Computed values

crystal	symmetry	system	theory	remark	defect formation enthalpy ΔHf [eV]
Zr6RuBi2 intermetallic	P31m, trigonal	neutral ruthenium-on-bismuth antisite defect, relative to the pure elements, supercell of 27 atoms	vdW-DF2	doubtful: it includes the strain energy of another functional's geometry	-0.24
Y6AsSb5	C2/m	neutral Sb vacancy (site 1 of 3), 36-atom cell, from the pure elements	DFT (LDA)	doubtful: it includes the strain energy of another functional's geometry	3.53
SnGe7Si4	Pm, monoclinic	neutral silicon-on-germanium antisite defect (site 1 of 7), relative to the pure elements, supercell of 24 atoms	DFT-PBEsol	-	0.06
La2Ir4AlSn3 intermetallic	P-4m2, tetragonal	neutral tin vacancy (5-fold site), relative to the pure elements, supercell of 30 atoms	DFT-r2SCAN	-	3.04
Ti2Pt2Se5Te3	P3m1, trigonal	neutral interstitial tellurium, relative to the pure elements, supercell of 36 atoms	DFT (LDA)	doubtful: it includes the strain energy of another functional's geometry	0.38
lanthanum palladium manganese germanide LaPdMnGe2	I-4m2, tetragonal	neutral interstitial palladium, relative to the pure elements, supercell of 25 atoms	DFT-r2SCAN	-	1.70
PtSeTe	P3m1	neutral Pt interstitial, 45-atom cell, from the pure elements	r2SCAN+D3(BJ)	-	1.18
PbPo	Fm-3m, cubic	neutral lead-on-polonium antisite defect, Po-rich case, periodic cell with 32 atoms	PET-MAD-S 1.6 (machine-learned potential)	-	1.82
In7AsSb6	I-4m2	neutral In vacancy (site 2 of 4), 28-atom cell, from the pure elements	PET-OMAD-S (machine-learned potential)	-	2.17
Sr2Pt3AgSn4	P-4m2	neutral Ag-on-Pt antisite (4-fold site), 30-atom cell, from the pure elements	DFT-r2SCAN	-	0.92
tungsten nitride W2N3	Cm, monoclinic	neutral interstitial tungsten, W-rich case, periodic cell with 30 atoms	MS0	doubtful: it includes the strain energy of another functional's geometry	2.60
Zr5P2Se4	C2/m, monoclinic	neutral selenium vacancy (3-fold site), relative to the pure elements, supercell of 33 atoms	PET-OMAD-S (machine-learned potential)	doubtful: it includes the strain energy of another functional's geometry	2.46
yttrium scandium oxide YScO3	R3, rhombohedral	neutral oxygen vacancy (site 1 of 2), relative to the pure elements, supercell of 30 atoms	DFT-PBEsol	-	6.63
La2Ir4ZnGe3	P-4m2	neutral H interstitial, 30-atom cell, from the pure elements	PET-OMAD-S (machine-learned potential)	doubtful: this method may have relaxed the cell to another structure than the given one	-0.13
indium gallium aluminum arsenide In2GaAl3As6	P31m, trigonal	neutral aluminum-on-arsenic antisite defect (next to 1 Al, 1 Ga and 2 In), relative to the pure elements, supercell of 36 atoms	DFT-PBEsol	doubtful	2.51
Ga5AlP3Sb3	Pmm2, orthorhombic	neutral gallium vacancy (site 4 of 5), relative to the pure elements, supercell of 24 atoms	r2SCAN+D3(BJ)	doubtful: it includes the strain energy of another functional's geometry	4.21
ScGa3Al2N6	R3	neutral Al vacancy (site 1 of 2), 48-atom cell, from the pure elements	DFT-HSE06	doubtful: it includes the strain energy of another functional's geometry	9.83
vanadium niobium oxide VNbO4	P-6m2, hexagonal	neutral niobium-on-vanadium antisite defect, relative to the pure elements, supercell of 24 atoms	rVV10	-	-1.01
BaPd2Ag4 intermetallic	I4/mmm, tetragonal	neutral palladium vacancy, relative to the pure elements, supercell of 28 atoms	PET-MAD-S 1.6 (machine-learned potential)	-	1.66
lanthanum aluminum oxide La6Al2O	Fm-3m, cubic	neutral oxygen vacancy, relative to the pure elements, supercell of 36 atoms	DFT-PBEsol	-	4.89
Ba3ScHf2O9	P-3m1	neutral Ba vacancy (site 1 of 2), 30-atom cell, from the pure elements	DFT-HSE06	doubtful: it includes the strain energy of another functional's geometry	10.90
TiAgAl2 intermetallic	I-4m2, tetragonal	neutral silver vacancy, relative to the pure elements, supercell of 36 atoms	r2SCAN+SOC	-	1.54
Ac2PH2Br	P-3m1	neutral O interstitial, 24-atom cell, from the pure elements	SevenNet-0 (machine-learned potential)	-	-3.58
Hf8C5N3	R-3m, rhombohedral	neutral nitrogen vacancy, relative to the pure elements, supercell of 32 atoms	DFT-HSE06	doubtful: it includes the strain energy of another functional's geometry	3.57